First-principles data

Formula  Space group  Method  Result  measured
rhombohedral Bi2Eu3Te2S4  R-3m  r2SCAN+rVV10  density 6.71 g/cm3; energy above the convex hull of competing phases 19 meV per atom; cohesive energy per atom 4.19 eV per atom; electronic density of states at the Fermi level N(EF) 0.15 per eV per atom  -
NaCa4(BO3)3  Ama2  r2SCAN meta-GGA  density 3.04 g/cm3; energy above the convex hull of competing phases 30 meV per atom; cohesive energy per atom 6.14 eV per atom  density 3.056 g/cm³ (polycrystal, X-ray density, powder X-ray diffraction)
BeCl2  I-42d  r2SCAN+U  density 2.11 g/cm3  BeCl2 (orthorhombic, Ibam): density 1.9 g/cm³
AgFe2O4  P2/m  r2SCAN+U  density 4.95 g/cm3; energy above the convex hull of competing phases 144 meV per atom; electronic density of states at the Fermi level N(EF) 0.20 per eV per atom  -
monoclinic BaP3  C2/m  r2SCAN meta-GGA  density 3.88 g/cm3; energy above the convex hull of competing phases 34 meV per atom; cohesive energy per atom 3.85 eV per atom  -
monoclinic Zn3Se3·8H2O  P2_1  r2SCAN+rVV10  density 3.20 g/cm3; energy above the convex hull of competing phases 40 meV per atom; cohesive energy per atom 3.42 eV per atom  -
monoclinic AgTe3  P2_1/c  r2SCAN meta-GGA  density 6.31 g/cm3; energy above the convex hull of competing phases 52 meV per atom; cohesive energy per atom 2.40 eV per atom  -
cubic NbK3O4  I-43m  DFT (PBE)  density 2.90 g/cm3; energy above the convex hull of competing phases -12 meV per atom; cohesive energy per atom 4.89 eV per atom  -
tetragonal TcKP  P4/nmm  r2SCAN+rVV10  density 3.46 g/cm3; cohesive energy per atom 4.17 eV per atom; electronic density of states at the Fermi level N(EF) 0.672 per eV per atom  -
trigonal OsPtFeO6  P312  r2SCAN+U  density 9.21 g/cm3  -
orthorhombic CoU  Pmma  r2SCAN meta-GGA  density 15.52 g/cm3; cohesive energy per atom 5.17 eV per atom; electronic density of states at the Fermi level N(EF) 1.172 per eV per atom  CoU (body-centered cubic, I213): density 15.37 g/cm³
monoclinic NbK2S3  C2/m  r2SCAN meta-GGA  density 2.72 g/cm3; energy above the convex hull of competing phases 35 meV per atom; cohesive energy per atom 4.24 eV per atom  -
rhombohedral ZrTlF6  R-3  r2SCAN meta-GGA  density 4.82 g/cm3; energy above the convex hull of competing phases 146 meV per atom; cohesive energy per atom 4.78 eV per atom  -
cubic VTaTl6S8  P-43m  r2SCAN meta-GGA  density 6.31 g/cm3; energy above the convex hull of competing phases 2 meV per atom; cohesive energy per atom 3.82 eV per atom  -
hexagonal CdHgLa  P6_3/mmc  r2SCAN+rVV10  density 9.62 g/cm3; energy above the convex hull of competing phases -13 meV per atom; cohesive energy per atom 2.63 eV per atom; electronic density of states at the Fermi level N(EF) 0.68 per eV per atom  -
orthorhombic Cs2MoO4 (cesium molybdate)  Fddd  DFT (PBE)  density 3.88 g/cm3; energy above the convex hull of competing phases -185 meV per atom; cohesive energy per atom 5.03 eV per atom  Cs2MoO4 (orthorhombic, Pnma): density 4.38 g/cm³ (298 K)
rhombohedral Sr8K2O9  R-3m  r2SCAN+rVV10  density 4.45 g/cm3; energy above the convex hull of competing phases 35 meV per atom; cohesive energy per atom 4.98 eV per atom  -
trigonal Ir2Li3Si6  P3m1  r2SCAN meta-GGA  density 5.68 g/cm3; energy above the convex hull of competing phases 119 meV per atom; cohesive energy per atom 4.65 eV per atom; electronic density of states at the Fermi level N(EF) 0.33 per eV per atom  -
monoclinic PtNiLa4Sb4  P2_1/m  r2SCAN meta-GGA  density 7.49 g/cm3; energy above the convex hull of competing phases 19 meV per atom; cohesive energy per atom 4.93 eV per atom; electronic density of states at the Fermi level N(EF) 0.15 per eV per atom  -
hexagonal BiZnK  P6_3/mmc  DFT (PBE)  density 4.94 g/cm3; energy above the convex hull of competing phases -32 meV per atom; cohesive energy per atom 1.80 eV per atom; electronic density of states at the Fermi level N(EF) 0.027 per eV per atom  -
orthorhombic Hg2PtSr5  Fmmm  r2SCAN meta-GGA  density 6.17 g/cm3; cohesive energy per atom 2.51 eV per atom  -
CuVF8  P-1  r2SCAN+U  density 3.40 g/cm3  -
orthorhombic NiMgLiF6  Cmm2  r2SCAN+U  density 3.57 g/cm3  -
monoclinic C3O3N3Cl3 (trichloroisocyanuric acid)  C2/c  r2SCAN+D4  density 2.05 g/cm3; energy above the convex hull of competing phases 307 meV per atom  -